amorphous HfO2 with 6.7 OH per nm², reaction O-H* + Hf(MeCp)2Me2 → O-Hf(MeCp)2Me* + CH4 (Hf(MeCp)2Me2 = dimethylbis(methylcyclopentadienyl)hafnium) at a full inhibitor layer of acetylacetone (enol) (bound by Hacac + OH* → C5H7O2* + H2O; 3.3 per nm²), less one molecule per cell,, 1.19 nm² cell, gas at 10 Pa by transition-state theory on HSE06-D3(BJ)//r2SCAN+rVV10 (remark: not checked against measurements; a surface atom is drawn up, over an unknown barrier; an unconfirmed saddle; one patch of a glass that a learned potential made; with estimated vibrations) -> log10(net TOF / s⁻¹) at 150 °C, without competing reactions -16.6, log10(net TOF / s⁻¹) at 250 °C, without competing reactions -14.0, log10(net TOF / s⁻¹) at 350 °C, without competing reactions -12.3
hydroxylated α-cristobalite SiO2(101) (4.9 single silanols/nm²), reaction O-H* + HfCp(NMe2)3 → O-Hf(C5H5)(NMe2)2* + HNMe2 (HfCp(NMe2)3 = (cyclopentadienyl)tris(dimethylamido)hafnium), in-plane cell area 1.63 nm², pressure of the gas 10 Pa by transition-state theory on rev-vdW-DF2//r2SCAN+rVV10 (remark: this method missed its lab check on sticking probabilities; a lower path may exist) -> log10(net TOF / s⁻¹) at 150 °C, without competing reactions 4.1, log10(net TOF / s⁻¹) at 250 °C, without competing reactions 4.1, log10(net TOF / s⁻¹) at 350 °C, without competing reactions 3.8, log10(net TOF / s⁻¹) at 450 °C, without competing reactions 3.2
amorphous Si3N4 film surface with NH2 and NH site densities of 4.3 and 4.3 nm⁻², respectively, reaction Ru(tmm)(CO)3 → Ru(tmm)(CO)2* + CO (Ru(tmm)(CO)3 = tricarbonyl(trimethylenemethane)ruthenium) at a full inhibitor layer of pinacolborane (bound by HBpin + H* → BC6H12O2* + H2; 1.7 per nm²), in-plane cell area 1.16 nm², pressure of the gas 10 Pa by transition-state theory on HSE06-D3(BJ)//r2SCAN+rVV10 (remark: not checked against measurements; a spectator ligand has slipped on or left its metal; from a constrained structure, not a true saddle; its edge-sharing tetrahedra may be unusually reactive; one patch of a glass that a learned potential made; the constraint may raise the top; the slab has a lower form; with estimated vibrations) -> log10(net TOF / s⁻¹) at 150 °C, without competing reactions -28.5, log10(net TOF / s⁻¹) at 250 °C, without competing reactions -23.1, log10(net TOF / s⁻¹) at 350 °C, without competing reactions -19.4
hydroxylated monoclinic ZrO2(-111), with 4.5 bridging OH per nm², carrying the product of Ru(chd)(CO)3 → Ru(chd)(CO)2* + CO, reaction Ru(chd)(CO)2* + H2 → Ru(chd)(CO)(H2)* + CO, 1.33 nm² cell, gas at 10 Pa by transition-state theory on r2SCAN+rVV10 (remark: not checked against measurements) -> log10(net TOF / s⁻¹) at 150 °C, without competing reactions -11.9, log10(net TOF / s⁻¹) at 250 °C, without competing reactions -8.8, log10(net TOF / s⁻¹) at 350 °C, without competing reactions -6.7, log10(net TOF / s⁻¹) at 450 °C, without competing reactions -5.2